AlGa6Ag2 (R3, No. 146) was studied in r2SCAN, where its Im ε_inter at ħω = 3 eV equals 8.8 and its Im ε_inter at ħω = 5 eV equals 2.3.
Within r2SCAN, Sc4CuAgGa2 (R-3m) is found to have an Im ε_inter at ħω = 0.5 eV of 71, an Im ε_inter at ħω = 0.75 eV of 31, an Im ε_inter at ħω = 1 eV of 15, an Im ε_inter at ħω = 1.25 eV of 16, an Im ε_inter at ħω = 1.5 eV of 18 and an Im ε_inter at ħω = 2 eV of 15.
Within r2SCAN, AuPtMg4La2 (Amm2, No. 38) is found to have an Im ε_inter at ħω = 3 eV of 8.1 and an Im ε_inter at ħω = 5 eV of 5.6.
ditantalum boride (I4/mcm, No. 140) was studied in r2SCAN, where its Im ε_inter at ħω = 3 eV equals 18 and its Im ε_inter at ħω = 5 eV equals 10.
Within r2SCAN, cobalt disilicide (Cmce, No. 64) is found to have an Im ε_inter at ħω = 0.5 eV of 36, an Im ε_inter at ħω = 0.75 eV of 31, an Im ε_inter at ħω = 1 eV of 30, an Im ε_inter at ħω = 1.25 eV of 17, an Im ε_inter at ħω = 1.5 eV of 11 and an Im ε_inter at ħω = 2 eV of 9.9.
SnRu2LaP (P4/nmm, No. 129) was studied in r2SCAN, where its Im ε_inter at ħω = 0.5 eV equals 49, its Im ε_inter at ħω = 0.75 eV equals 23, its Im ε_inter at ħω = 1 eV equals 22, its Im ε_inter at ħω = 1.25 eV equals 27, its Im ε_inter at ħω = 1.5 eV equals 28 and its Im ε_inter at ħω = 2 eV equals 20.
Zn6Au6Y (Immm, No. 71) was studied in r2SCAN, where its Im ε_inter at ħω = 3 eV equals 7.9 and its Im ε_inter at ħω = 5 eV equals 5.4.
Within r2SCAN, CoLa2 (R-3m, No. 166) is found to have an Im ε_inter at ħω = 3 eV of 15 and an Im ε_inter at ħω = 5 eV of 3.4.
Cu4La3Si4 (Immm, No. 71) was studied in r2SCAN, where its Im ε_inter at ħω = 3 eV equals 17 and its Im ε_inter at ħω = 5 eV equals 9.3.
RhNiAc4Br2 (P2/m, No. 10) was studied in r²SCAN+rVV10, where its Im ε_inter at ħω = 3 eV equals 8.5 and its Im ε_inter at ħω = 5 eV equals 4.3.
Rh5NiTi2 (Pbam, No. 55) was studied in r2SCAN, where its Im ε_inter at ħω = 3 eV equals 29 and its Im ε_inter at ħω = 5 eV equals 6.8.
Within r2SCAN, ScMg2Rh2 (Cmmm) is found to have an Im ε_inter at ħω = 0.5 eV of 33, an Im ε_inter at ħω = 0.75 eV of 45, an Im ε_inter at ħω = 1 eV of 46, an Im ε_inter at ħω = 1.25 eV of 35, an Im ε_inter at ħω = 1.5 eV of 23 and an Im ε_inter at ħω = 2 eV of 12.